First-principles data

We ran MACE-MPA-0 (machine-learned potential) on the (100) surface of NiPb3P4 [I-42m] (14.8 Å film) and found that its surface energy γ is 0.12 J m⁻².

When a (100) slab of tetragonal Mn₂Sb (dimanganese antimonide) [P4/nmm, #129] (9.7 Å thick film) is calculated with MACE-MPA-0 (machine-learned potential) (remark: not the ground state), the surface energy γ is 1.04 J m⁻².

When tetragonal NaYBi(100) surface [I4/mmm, #139] (4.5 Å thick film) is calculated with DFT-PBE, the surface energy γ is 0.68 J m⁻².

When trigonal In₂PAs(112̄0) surface [P3m1, #156] (4.2 Å thick film) is calculated with DFT-PBEsol, the surface energy γ is 0.47 J m⁻².